Simulation summary

At the r2SCAN+rVV10//rev-vdW-DF2 level, CH2 adsorbed on Ru(0001) precovered with 1.9 chd per nm² (1.59 nm² cell, chd: 1,3-cyclohexadiene) (remark: the same calculation in rev-vdW-DF2 missed its lab check on clean surfaces; the clean surface's cell may differ in width) shows a coverage-induced change in adsorption energy from the clean surface (positive if weaker) of 0.14 eV. At the rev-vdW-DF2 level, adsorbed CH$_3$CH$_2$I on Ir(111) (cyclopentadienyl precoverage 1.9 nm⁻²) (surface cell area 1.61 nm²) (remark: this method missed its lab check on clean surfaces; the layer has a lower arrangement that the search missed; the clean surface's cell may differ in width) shows a coverage-induced change in adsorption energy from the clean surface (positive if weaker) of 0.24 eV. At the r2SCAN+rVV10//rev-vdW-DF2 level, C$_6$H$_6$-precovered Mo(321) (1.2 C$_6$H$_6$ per nm²) with adsorbed NH$_2$ (surface cell area 1.67 nm²) (remark: the same calculation in rev-vdW-DF2 missed its lab check on clean surfaces; the clean surface's cell may differ in width) shows a coverage-induced change in adsorption energy from the clean surface (positive if weaker) of 0.05 eV. According to r2SCAN+rVV10//rev-vdW-DF2, adsorbed COOH on the rhodium (211) surface already bearing 1.7 methylcyclopentadienyl groups per square nanometer (surface cell area 1.78 nm²) (remark: the same calculation in rev-vdW-DF2 missed its lab check on clean surfaces; the layer has a lower arrangement that the search missed; the slab's lower magnetic state isn't used; the clean surface's cell may differ in width) has a coverage-induced change in adsorption energy from the clean surface (positive if weaker) of -0.12 eV.